Q: What does r2SCAN give for YbDS (C2/m)?
A: The closest Si–O contact distance is 1.62 angstrom and the closest Yb–O contact distance is 2.21 angstrom.